First-principles data

crystal; symmetry; case; method; remark; result
Y4PtAl3; Pmm2; -; MACE-MPA-0 (machine-learned potential); -; formation energy -0.64 eV/atom
WSe3; P4/mbm; -; HSE06@PBE; -; computed band gap 1.00 eV
Cd5Hg2Se2Te5; R3m; -; Stillinger-Weber (force field); -; volume 32.1 Å³/atom
Ir7Ga; Fm-3m; -; rev-vdW-DF2; -; bulk modulus 333 GPa
BaNbS3; Pm-3m; +0.5% biaxial strain in the (001) plane; PET-MAD-S 1.6 (machine-learned potential); -; "energy relative to the unstrained cell 0.562 meV/atom; mean in-plane stress, positive in tension 0.758 GPa"
Mg2ScHg; I4/mmm; -; PBEsol; -; computed band gap 0.00 eV
Ge2CdBi2; I4/mmm; -; PBEsol; -; density of states within about 0.2 eV of the Fermi level 0.440 states/eV per atom
ScZrTaO6; P42nm; -; r2SCAN; -; formation energy -3.57 eV/atom
Sr2LuAsO6; C2/m; -; r2SCAN; -; elastic Debye temperature 396.7 K
FePd3Ni4; I4/mmm; -; vdW-DF-cx; -; net magnetic moment 0.81 μB/atom
Hf5Fe4Al; P4/mmm; -; PBEsol+DMFT; -; computed band gap 0.00 eV
Sn3GeO8; Immm; -2.4% biaxial strain in the (001) plane; HSE06; doubtful: two programs disagree under PBEsol; energy relative to the unstrained cell 27.32 meV/atom
MgMnSn2O6; R3; -; r2SCAN; -; mean electron effective mass 0.28 m_e
BaPd2Cd; Pmmn; on the lattice of BaPd2Ga; r²SCAN+SOC; -; computed band gap 0.00 eV
ZrHf3N4; Cmmm; -; MACE-MPA-0 (machine-learned potential); -; bulk modulus 272 GPa
Fe8Zn; I4/mmm; -; vdW-DF2; -; net magnetic moment 1.95 μB/atom